Computed values

Mn3FeGe2 [#38] by r2SCAN+rVV10 -> mean surface energy of the equilibrium shape 1.456 J/m², share of the equilibrium shape on its main form of face 26 %, flatness of the equilibrium shape 1.06, elongation of the equilibrium shape 1.03, sphericity of the equilibrium shape 0.95, formation energy of a 5 nm particle 0.046 eV per atom
CaEuN2 [#12] by r2SCAN+rVV10 -> mean surface energy of the equilibrium shape 0.932 J/m², share of the equilibrium shape on its main form of face 52 %, flatness of the equilibrium shape 1.19, elongation of the equilibrium shape 1.01, sphericity of the equilibrium shape 0.88, formation energy of a 5 nm particle -0.893 eV per atom
Al2GeS [#122], face: (0 0 1) by r2SCAN -> mean surface energy of the equilibrium shape 0.82 J/m², share of the equilibrium shape on its main form of face 49 %, flatness of the equilibrium shape 1, elongation of the equilibrium shape 1.12, sphericity of the equilibrium shape 0.94, formation energy of a 5 nm particle -0.363 eV per atom
LaNiGa2 [Cmmm] by r2SCAN -> mean surface energy of the equilibrium shape 1.207 J/m², flatness of the equilibrium shape 1.04, elongation of the equilibrium shape 1.12, sphericity of the equilibrium shape 0.94, formation energy of a 5 nm particle -0.482 eV per atom
Rb2AuCd [#63] by r2SCAN+rVV10 -> mean surface energy of the equilibrium shape 0.23 J/m², share of the equilibrium shape on its main form of face 38 %, flatness of the equilibrium shape 1.027, elongation of the equilibrium shape 1.23, sphericity of the equilibrium shape 0.92, formation energy of a 5 nm particle -0.066 eV per atom
Cu2HfTe3 [C2/m] by r2SCAN+rVV10 -> mean surface energy of the equilibrium shape 0.47 J/m², share of the equilibrium shape on its main form of face 34 %, flatness of the equilibrium shape 1.522, elongation of the equilibrium shape 1.4, sphericity of the equilibrium shape 0.84, formation energy of a 5 nm particle -0.445 eV per atom
BaMg4Si3 [#123] by PBEsol -> mean surface energy of the equilibrium shape 0.83 J/m², share of the equilibrium shape on its main form of face 43 %, flatness of the equilibrium shape 1.125, elongation of the equilibrium shape 1, sphericity of the equilibrium shape 0.93, formation energy of a 5 nm particle -0.161 eV per atom
PbY5Te4 [#87] by r2SCAN -> mean surface energy of the equilibrium shape 0.46 J/m², flatness of the equilibrium shape 1.009, elongation of the equilibrium shape 1, sphericity of the equilibrium shape 0.81, formation energy of a 5 nm particle -1.297 eV per atom